First-principles data

O₃SSi₂ in C2 was studied in r²SCAN, where its average distance from S to its 2 nearest neighbors equals 2.110 Å and its average distance from O to its 2 nearest neighbors equals 1.621 Å.